Calculated properties

DFT (r2SCAN) predicts that YIn3Ir4O14 [R-3m] (remark: doubtful) has a mixing enthalpy with respect to Fd-3m Y₂Ir₂O₇ and Fd-3m In₂Ir₂O₇ of -13.50 meV/atom.